Formula  Space group  Method  ΔE_f [eV/atom]
Zn3GeO4  P1  r2SCAN  -1.5
Sb5BP6  C2/m  TM  0.2